DFT results

Compound	Method	Pt-I bond length in the transition state (breaking bond) [Å]	Magnitude of the imaginary vibrational wavenumber at the saddle point, slab kept rigid [cm^-1]	q_ads(TS), net Bader charge [e]	ZPE difference between transition state and initial state [eV]
decomposition of adsorbed PtI to adsorbed atomic Pt and I on silicon-terminated PtSi(011) (b < a < c axis convention)	rev-vdW-DF2	3.50	32	-1.15	-0.01